Simulation summary

We ran r2SCAN+rVV10 with HSE06 band edges on an Er substitutional on In in tetragonal ordered CuIn0.5Al0.5Te2 (I-42m, No. 121) (in the growth regime where the defect forms most readily) and found that its E_form (E_F at midgap) is 1.14 eV.
When substitutional Al on the Si site (Al_{Si}) in orthorhombic Ru2Si3 (position 8d, fractional coordinates 0.18, 0.06, 0.59, growth limit with the lowest E_form for this defect) is calculated with r2SCAN with HSE06 band edges, the E_form (E_F at midgap) is 0.28 eV.